Task: estimate the PBEsol result for Si5Ge7 [Cm].
Answer: mean distance from the Si site to its 4 nearest neighbours 2.385 Å